First-principles data

[r2SCAN+rVV10] wurtzite GaN with La on 33.3% of the cation sites, (0001) film at -2% biaxial strain, one quasi-random Ga32La16N48 cell, single domain (remark: not checked against measurements; functionals disagree widely): piezoelectric stress coefficient e33 = 0.25 C m⁻²
[r2SCAN meta-GGA] W (space group Im-3m), free-standing 1.83 nm thick (111) film, 20 atomic layers, 300 K, current along [1-21] (remark: not checked against measurements): G_ball/W (ΔE_F = -0.2 eV) = 10.2 G₀/nm, G_ball/W (ΔE_F = -0.1 eV) = 10.8 G₀/nm, G_ball/W (ΔE_F = +0.1 eV) = 7.88 G₀/nm, G_ball/W (ΔE_F = +0.2 eV) = 8.29 G₀/nm
[ωB97M-V//ωB97X-D3(BJ)] unimolecular decomposition of the free GaH2(NH3) cation to H + GaH(NH3)⁺ (remark: not checked against measurements): ΔE of dissociation at 0 K = 3.38 eV
[optB88-vdW//rev-vdW-DF2] reaction Mo(C6H6)2* → Mo(cyclo[CCHCHCHCHCH])(C6H6)* + H* on Mo(110) precovered with 11.4 O per nm², slab area 1.75 × 10⁻¹⁴ cm² per cell (remark: the same calculation in rev-vdW-DF2 missed its lab check on clean surfaces' barriers; the layer has a lower arrangement that the search missed; the barrier may be too high, as the path starts above the reactants' lowest state; the layer rearranges into a higher form than its reference, and a lower one may exist; it binds differently on the clean surface; the clean surface's cell may differ in width): transition-state destabilisation relative to the clean surface, both energies referenced to the gas (positive = less stable) = 0.52 eV
[ωB97X-D3(BJ)] gaseous Zn(SiH3)2, name: bis(silyl)zinc: zero-point vibrational energy = 1.331 eV
[r2SCAN+rVV10//rev-vdW-DF2] reaction of adsorbed Ta(NH)I4 with adsorbed H to form adsorbed Ta(NH)I3 and HI on the N-terminated (10-11) surface of ε-TaN (remark: the same calculation in rev-vdW-DF2 missed its lab check; a much lower path may exist; a reactant or product has no intact minimum): barrier height from the separately adsorbed reactants = 3.06 eV
[GGA-PBEsol] hydroxylated m-ZrO2(-111) with 2.3 terminal OH, 2.3 bridging OH and 2.3 adsorbed H2O per nm², band of the bend of OH bonded to Zr (3 modes per cell), computational cell 1.3 nm² in area (remark: not checked against measurements; rough, from few k-points): in-plane IR intensity per cell (x + y) = 350 km/mol
[scalar-relativistic Hartree-Fock] an isolated pair of neutral Co atoms, lowest electronic state found, relative to the separate atoms (remark: not checked against measurements): interaction potential at an internuclear distance of 1.2 Å = 33.29 eV, interaction potential at an internuclear distance of 1.3 Å = 23.46 eV, interaction potential at an internuclear distance of 1.4 Å = 16.13 eV, interaction potential at an internuclear distance of 1.5 Å = 11.40 eV, interaction potential at an internuclear distance of 1.6 Å = 8.299 eV, interaction potential at an internuclear distance of 1.8 Å = 4.821 eV